Compound; System; Functional; Remark; Result
SiH2Cl adsorbed on Co/Si-terminated CoSi(100) precovered with 3.4 CH2CHCH2 per nm²; 1.17 nm² cell; rev-vdW-DF2; the layer rearranges into a higher form than its reference, and a lower one may exist; "shortest adsorbate-to-substrate Si–Co bond distance 2.23 angstrom; shortest bond between an Si atom of the adsorbate and an Si atom of the surface 2.58 angstrom; shortest adsorbate-to-substrate H–Co bond distance 1.58 angstrom; shortest adsorbate-to-substrate Cl–Co bond distance 2.53 angstrom; longest intra-adsorbate Si-H bond length 1.79 angstrom; intra-adsorbate Si–Cl bond length 2.24 angstrom"
SiH2F(ads) on CoSi2(110) with Co/Si termination; -; rev-vdW-DF2; -; "shortest adsorbate-to-substrate Si–Co bond distance 2.28 angstrom; shortest bond between an Si atom of the adsorbate and an Si atom of the surface 2.34 angstrom; shortest adsorbate-to-substrate H–Co bond distance 1.60 angstrom; intra-adsorbate F–Si bond length 1.61 angstrom; longest intra-adsorbate Si-H bond length 1.69 angstrom"